BiSbSTe2, sheet, two monolayers in the same orientation, tellurium above sulfur by LDA -> computed electronic band gap 0.29 eV